DFT results

According to r2SCAN ΔSCF on r2SCAN+rVV10 geometries, a surface Rh atom (bonded to 9 Rh, and to 2 C of the adsorbate; 0.2 Å above the adsorbate-free surface's top heavy atom; one of 2 alike) beside intact adsorbed pyrrole on clean Rh(111) surface (adsorbate coverage of 1.01 per nm²) (remark: its lab check passed, but had no case like this) has a core-level Rh 3d5/2 binding energy (from the Fermi level, calibrated to one measured line) of 307.27 eV, a core-level Rh 3d5/2 binding-energy shift (relative to the substrate's own line) of 0.05 eV, an initial-state part of the Rh 3d5/2 shift (relative to the substrate's own line) of -0.24 eV and a final-state (screening) part of the Rh 3d5/2 shift (relative to the substrate's own line) of 0.29 eV.